DFT results

Q: What does r²SCAN+U+rVV10 give for FeOCl2 (space group Immm)?
A: The theoretical density is 3.14 g/cm3, the decomposition energy (negative if stable) is 322 meV per atom and the N(EF) is 0.05 per eV per atom.

Q: What does r²SCAN+rVV10 give for Si3As2S3 (space group P21/c)?
A: The theoretical density is 3.05 g/cm3, the decomposition energy (negative if stable) is 30 meV per atom and the crystal binding energy relative to isolated atoms is 4.17 eV atom⁻¹.

Task: estimate the r²SCAN+rVV10 result for CuInZrTe4 (space group P3m1).
Answer: theoretical density 6.03 g/cm3, decomposition energy (negative if stable) 47 meV per atom, crystal binding energy relative to isolated atoms 3.85 eV atom⁻¹ and N(EF) 0.30 per eV per atom

Q: What does r²SCAN+rVV10 give for Cu2HgSn2O4 (space group P1)?
A: The theoretical density is 8.63 g/cm3, the decomposition energy (negative if stable) is 60 meV per atom, the crystal binding energy relative to isolated atoms is 4.28 eV atom⁻¹ and the N(EF) is 0.08 per eV per atom.

Task: estimate the r2SCAN meta-GGA result for Na3Mg2Hf2O6N (space group C2/m).
Answer: theoretical density 6.14 g/cm3 and crystal binding energy relative to isolated atoms 5.62 eV atom⁻¹

In experiments on Co2N (Pnnm), the density is 7.66 g/cm³ (X-ray density).
Q: What does r2SCAN meta-GGA give for Co2N (dicobalt nitride) (space group Pn-3m)?
A: The theoretical density is 6.09 g/cm3 and the N(EF) is 0.203 per eV per atom.

Task: estimate the r²SCAN+U result for Fe4V3O12 (space group R-3).
Answer: theoretical density 4.76 g/cm3

Task: estimate the r²SCAN+rVV10 result for SbI (space group C2/m) (no spin).
Answer: theoretical density 5.40 g/cm3 and crystal binding energy relative to isolated atoms 2.34 eV atom⁻¹

Task: estimate the r2SCAN meta-GGA result for GdGaO2 (space group P2/m).
Answer: theoretical density 6.41 g/cm3, decomposition energy (negative if stable) 151 meV per atom, crystal binding energy relative to isolated atoms 5.78 eV atom⁻¹ and N(EF) 0.12 per eV per atom

Q: What does r²SCAN+rVV10 give for BaPdSc2O6 (space group P21/c)?
A: The theoretical density is 5.25 g/cm3, the decomposition energy (negative if stable) is 76 meV per atom and the crystal binding energy relative to isolated atoms is 5.96 eV atom⁻¹.

In experiments on GeS2 (orthorhombic, Fdd2), the density is 2.94 g/cm³ (single crystal). In experiments on GeS2 (phase not stated), the cohesive energy is 3.63 eV per atom (heats of formation).
Q: What does r2SCAN meta-GGA give for GeS2 (germanium disulfide) (space group P-3m1)?
A: The theoretical density is 3.61 g/cm3, the decomposition energy (negative if stable) is 145 meV per atom and the crystal binding energy relative to isolated atoms is 3.52 eV atom⁻¹.

Q: What does r²SCAN+rVV10 give for LaYSiS5 (space group P4/nmm)?
A: The theoretical density is 4.09 g/cm3, the decomposition energy (negative if stable) is 196 meV per atom and the crystal binding energy relative to isolated atoms is 5.28 eV atom⁻¹.

Task: estimate the r2SCAN meta-GGA result for Mg4ScPS4 (space group Cm).
Answer: theoretical density 2.76 g/cm3 and crystal binding energy relative to isolated atoms 4.21 eV atom⁻¹

Task: estimate the r2SCAN meta-GGA result for PdB3 (space group C2/m).
Answer: theoretical density 6.54 g/cm3, decomposition energy (negative if stable) 292 meV per atom, crystal binding energy relative to isolated atoms 5.48 eV atom⁻¹ and N(EF) 0.13 per eV per atom

Task: estimate the r2SCAN meta-GGA result for Re2Si3 (space group I4/mmm).
Answer: theoretical density 11.71 g/cm3, crystal binding energy relative to isolated atoms 6.14 eV atom⁻¹ and N(EF) 0.163 per eV per atom

Q: What does r2SCAN meta-GGA give for Cu5C2S (space group P1)?
A: The theoretical density is 6.21 g/cm3, the decomposition energy (negative if stable) is 62 meV per atom, the crystal binding energy relative to isolated atoms is 4.73 eV atom⁻¹ and the N(EF) is 0.18 per eV per atom.

Q: What does r2SCAN meta-GGA give for Y4Co9Ni4Cu4Al3 (space group P6/mmm)?
A: The theoretical density is 7.04 g/cm3, the crystal binding energy relative to isolated atoms is 4.55 eV atom⁻¹ and the N(EF) is 0.551 per eV per atom.

Task: estimate the r2SCAN meta-GGA result for Nb3N4 (space group C2/m) (no spin).
Answer: theoretical density 7.26 g/cm3, crystal binding energy relative to isolated atoms 6.65 eV atom⁻¹ and N(EF) 0.123 per eV per atom

Task: estimate the r2SCAN meta-GGA result for magnesium scandium selenide spinel.
Answer: theoretical density 4.09 g/cm3, decomposition energy (negative if stable) -6 meV per atom and crystal binding energy relative to isolated atoms 4.67 eV atom⁻¹

Q: What does r²SCAN+rVV10 give for ordered BeTe0.5Se0.5 (space group P-4m2)?
A: The theoretical density is 4.75 g/cm3, the decomposition energy (negative if stable) is 34 meV per atom and the crystal binding energy relative to isolated atoms is 3.91 eV atom⁻¹.

Q: What does r²SCAN+rVV10 give for Rb3SmSb2 (space group Ibam) (spin polarization neglected)?
A: The theoretical density is 3.86 g/cm3.

Q: What does r²SCAN+rVV10 give for Nb4Fe7Si (space group P-3m1)?
A: The theoretical density is 8.16 g/cm3, the decomposition energy (negative if stable) is 1 meV per atom, the crystal binding energy relative to isolated atoms is 5.73 eV atom⁻¹ and the N(EF) is 0.91 per eV per atom.

Task: estimate the r2SCAN meta-GGA result for LiMnOs3 (space group C2/m).
Answer: theoretical density 14.36 g/cm3, decomposition energy (negative if stable) 67 meV per atom, crystal binding energy relative to isolated atoms 5.81 eV atom⁻¹ and N(EF) 0.53 per eV per atom

Task: estimate the r2SCAN meta-GGA result for Pd3InSi4 (space group P-62m).
Answer: theoretical density 6.54 g/cm3, decomposition energy (negative if stable) 96 meV per atom, crystal binding energy relative to isolated atoms 4.49 eV atom⁻¹ and N(EF) 0.20 per eV per atom